TaF/ε-TaN(10$\bar{1}$1) (N-terminated surface) was studied in rev-vdW-DF2, where its shortest bond from adsorbate Ta to surface N equals 1.99 Å, its shortest bond from adsorbate Ta to surface Ta equals 2.85 Å and its Ta-F bond length within the adsorbate equals 1.90 Å.